Simulation summary

Compound & Symmetry & System & Theory & Magnetic moment [Bohr magnetons per atom] \\
\hline
MnPtNiGa & #216 & under an applied pressure of 8 GPa & DFT (LDA) & 0.97 \\